LAK ΔSCF on r2SCAN geometries run on monoclinic HfO2(001) between Ti3AlC(001) electrodes, added O atom (bonded to 1 Al at 1.83 Å and 4 Ti at 2.03 to 2.06 Å; 4.1 Å into the electrode from the electrode's outer plane) at interstitial O (4.1 Å into the electrode from the electrode's outer plane) in a stack (remark: atoms' shifts narrowly missed their lab check; one small model of the interface; the stack's own moments are left out) finished: BE(O 1s) from the Fermi level after calibration against a single measured line = 531.50 eV
HSE06 ΔSCF on r2SCAN+rVV10 geometries run on dimerized Si(100) (2×1) fully covered by OH/H pairs, one per dimer, with the OH groups in line along one side of the row, O atom (in C2HF3O2; bonded to C, and to Si of the surface) of reacted CF3COOH (inserted into a surface Si-Si bond), coverage 0.85 per nm² (remark: other products may be lower) finished: O 1s core-electron binding energy (CEBE) from the adsorbate-free substrate's vacuum level on a scale anchored to one measured line = 536.56 eV